Simulation summary

1. Br-covered Al(111) at a coverage of 1.2 Br atoms/nm², starting from the clean surface, surface area of 0.83 nm² per cell: r²SCAN+rVV10 (remark: from a provisional projection) initial-state average ICOHP of the back bonds to Al left unbroken, for surface Al that gains 1 added Br neighbours -1.97 eV, avg. ICOHP (Al–Al back bonds, intact), after modification, surface Al bound to 1 added Br -1.67 eV